Computed values

| Crystal | Symmetry | System | Functional | Result |
|---|---|---|---|---|
| orthorhombic ThSnN$_3$ | #55 | - | DFT (r2SCAN) | net spin moment 0.00 Bohr magnetons per atom |
| TlCuMnS₂ | Cccm, #66 | double counting: following, kelvin: 600 | PBEsol+DMFT at 600 K | minimum of the magnetic-ion character at the VBM and at the CBM (DMFT, 0 if gapless or if the gap is set by a wide band) 4 % |